DFT results

MgAl2O4 [Imma] | DFT (r2SCAN) | net magnetic moment: 0.0 μB/atom
Ag6 As4 F1 O13 [Cm, monoclinic] | DFT (r2SCAN) (remark: the magnetic order is undecided) | net magnetic moment: 0.0 μB/atom
As4 La1 Rh3 Ru3 [P-6m2, hexagonal] | DFT-LDA | net magnetic moment: 0.0 μB/atom
Cu1 Ga1 O6 Si2 [C2/c, monoclinic] | DFT (r2SCAN) | net magnetic moment: 0.0 μB/atom